Calculated properties

PBEsol gives orthorhombic Ir3PtAl4 (Pmmm) a bulk modulus of 234 GPa.

r²SCAN predicts that rhombohedral In6NP4As (R3) has a lattice constant a of 7.066 Å, a lattice constant c of 20.05 Å, a density of 5.183 g/cm³, a mean distance to the nearest neighbour of 2.402 Å and a mean distance from In to its nearest neighbour of 2.322 Å.

rVV10 gives hexagonal C6N6O3 (P63/m) (pressure: 4 GPa) (remark: without LO-TO splitting) a top optical phonon of 2190 cm⁻¹.

PET-OMAD-S (machine-learned potential) gives stannite Cu2ZnSiTe4 (I-42m) (uniaxial [110] strain of -1.5%) a volume of 26 Å³ per atom.

PET-OMat-S (machine-learned potential) gives tetragonal MgHgSe2 (I-42d) (uniaxial [001] strain of +1%) a volume of 29 Å³ per atom.

HSE06 gives ZnPtAs (F-43m) (on the lattice of MgPtAs) a theoretical band gap of 0.0 eV.

HSE06 gives rhombohedral MgBeZn2S4 (R3m) (remark: doubtful: it includes the strain energy of another functional's geometry) an energy of formation of -1.1 eV per atom.

HSE06+D3(BJ) gives triclinic SbTeS2 (P1) (using the AsTeS2 cell parameters) a theoretical smallest direct gap of 1.040 eV.